When RuFeCaAs2 (No. 119) is calculated with r²SCAN, the Ca 3d contribution to N(EF) in states per eV per Ca atom is 0.10, the Fe 3d contribution to N(EF) in states per eV per Fe atom is 0.36, the Ru 4d contribution to N(EF) in states per eV per Ru atom is 0.54, the As 4s contribution to N(EF) in states per eV per As atom is 0.019 and the As 4p contribution to N(EF) in states per eV per As atom is 0.12.
When TiCaO3 (No. 148) is calculated with r²SCAN shifted to the HSE06 gap, the no(589 nm) is 2.12 and the c-axis refractive index at 589 nm is 1.99. As measured, TiCaO3 (perovskite, Pnma) has a refractive index of 2.34 (mean index). As measured, TiCaO3 (perovskite, optically isometric) has a refractive index of 2.38 (at 589 nm, stabilised by a few per cent calcium aluminate in solid solution).